First-principles data

PBEsol predicts that Co3Fe5 (Im-3m, no. 229) has a formation energy of -0.01 eV per atom.
HSE06 gives TiCaGeO5 (C2/c, no. 15) a calculated minimum direct band gap of 4.53 eV.
r2SCAN predicts that Co2TaB (Pnma, no. 62) (remark: the magnetic order is undecided) has a maximum on-site magnetic moment of 0.35 Bohr magnetons, a magnetization of 0.00 T, an abs((N_↑ − N_↓)/(N_↑ + N_↓)) at E_F of 0.00 % and a magnetic energy difference ΔE = E_other − E_FM (lowest-energy other order) of -2 meV per magnetic atom.
r2SCAN gives Gd2Fe2CP2 (C2/m) a total magnetic moment per atom of 0.00 Bohr magnetons per atom.
r2SCAN gives ZnCaF4 (Cmc21, no. 36) a bulk modulus B of 75 GPa.
r2SCAN+rVV10 predicts that ScSb5O9 (Cm, no. 8) has a total magnetic moment per atom of 0.00 Bohr magnetons per atom.
r2SCAN gives antifluorite Ag2Te (Fm-3m) a density ρ of 7.60 g cm⁻³, an E_hull (compound itself excluded from the hull) of 52 meV/atom and a cohesive energy of 2.72 eV per atom. Measurements on it find a density of 8 g/cm³ (β, cubic, X-ray). Measurements on Ag2Te (P21/c) find a cohesive energy of 2.82 eV per atom (heats of formation).
r2SCAN predicts that Ga12AuY4 (Im-3m, no. 229) has a V/N of 18.9 A^3/atom.
r2SCAN+rVV10 predicts that SiAs4Te8 (F-43m, no. 216) has a G-modulus of 9 GPa and an elastic modulus of 26 GPa.
HSE06 predicts that ZrSi2O6 (C2/c) has a calculated minimum direct band gap of 6.88 eV.
r2SCAN+rVV10 gives CdCaTe2(103) surface (I-42d, no. 122) a surface energy γ of 0.42 J/m².
r2SCAN predicts that In2Pd(211) surface (Fm-3m, no. 225) has a surface energy γ of 0.94 J/m².
r2SCAN+rVV10 gives Sn4RuMg (I4/mcm, no. 140) a bulk modulus B of 89 GPa.
r2SCAN gives Ga4V2Dy (I4/mmm, no. 139) (remark: 4f moments left out) a maximum on-site magnetic moment of 1.73 Bohr magnetons, a magnetization of 0.00 T, an abs((N_↑ − N_↓)/(N_↑ + N_↓)) at E_F of 0.00 % and a magnetic energy difference ΔE = E_other − E_FM (lowest-energy other order) of -147 meV per magnetic atom.
r2SCAN gives FeCd (P6/mmm) a G-modulus of 30 GPa and an elastic modulus of 81 GPa.
r2SCAN gives Zn5Fe3(111) surface (Cmmm, no. 65) a surface energy γ of 1.63 J/m².